r2SCAN meta-GGA gives a Zn atom (bonded to 5 O; to 6 O without the defect; 2.35 Å from the defect) at an O vacancy (charge +2; the missing O was bonded to 1 In, 2 Ga and 1 Zn; nearest metals In at 2.3 Å, Zn at 2.3 Å, Ga at 2.4 Å, Ga at 2.7 Å and Ga at 2.9 Å) in InGaZnO4 in the amorphous phase (remark: such values missed their lab check; a learned potential made the glass; includes a lasting rearrangement of the glass) a ⁶⁷Zn quadrupole coupling C_Q (eQV_zz/h) of 15.7 MHz and a quadrupolar asymmetry parameter η_Q of 0.25.